Computed values

When a missing O atom paired with Si on the Hf site in hafnon (hafnium silicate) (charge +2, Cs symmetry, local vibrational mode: the 3rd highest of 5, mostly of atoms other than the defect's Si, in a phonon gap) is calculated with DFT (r2SCAN) (remark: its lab check passed, but had no case like this), the harmonic wavenumber is 813 cm-1 and the harmonic wavenumber (96-site cell) is 788 cm-1. When H in an interstitial position paired with F in an interstitial position in wurtzite gallium nitride (charge 0, Cs symmetry, local vibrational mode: the 2nd highest of 8, a bend or wag of H across its bond to N) is calculated with RPBE at r²SCAN's lattice, the harmonic wavenumber is 1028 cm-1.